Within r²SCAN, the (110) Mg6Ge2Si surface (Immm, #71) is found to have a surface energy σ of 0.66 J m-2.
the (100) Hg2CdTeSe2 surface (Cmc21, #36) was studied in r²SCAN+rVV10, where its VBM depth below vacuum equals 5.56 eV.
Within r²SCAN, Ga3AlO6 (R-3) is found to have a bulk modulus K of 240 GPa.
Within r²SCAN, the (20-21) Ti2SiC surface (P63/mmc, #194) is found to have a surface energy σ of 2.12 J m-2.